First-principles data

| Compound | Symmetry | System | Method | Remark | Result |
|---|---|---|---|---|---|
| Ca3AlO | Pm-3m | -0.5% uniaxial strain along [110] | LDA | doubtful: the k-mesh, or the interpolation on it, may be too coarse; without LO-TO splitting | top optical phonon 311 cm-1 |
| Cs3AuI2 | I4/mmm | - | HISS+SOC | - | calculated smallest direct gap 3.354 eV; hole mass (harmonic mean over directions) 1.233 m_e; shear modulus (Hill average) 4.34 GPa; Young's modulus (Hill average) 11.17 GPa; elastic constant C11 14.42 GPa; elastic constant C12 9.73 GPa |